Calculated properties

[rev-vdW-DF2] Ti(CH3C(CH2)CH3)Cl3 adsorbed on Al-terminated γ-TiAl(110) (remark: some starts fell apart, so it may be short-lived): shortest Ti-Al distance (adsorbate Ti, surface Al) = 2.72 angstrom, shortest Ti(adsorbate)–Ti(surface) bond length = 2.74 angstrom, shortest C-Al distance (adsorbate C, surface Al) = 2.11 angstrom, shortest Cl-Al distance (adsorbate Cl, surface Al) = 2.33 angstrom, r(Ti–C) within the adsorbate = 2.44 angstrom, longest carbon-carbon bond length in the adsorbate = 1.55 angstrom
[rev-vdW-DF2] Ti(C2H5)I3 adsorbed on the Al-terminated Al3Ti(110) surface: shortest Ti-Al distance (adsorbate Ti, surface Al) = 2.77 angstrom, shortest Ti(adsorbate)–Ti(surface) bond length = 2.79 angstrom, shortest C-Al distance (adsorbate C, surface Al) = 2.14 angstrom, shortest I-Al distance (adsorbate I, surface Al) = 2.71 angstrom, r(Ti–C) within the adsorbate = 2.42 angstrom, r(Ti–H) within the adsorbate = 2.08 angstrom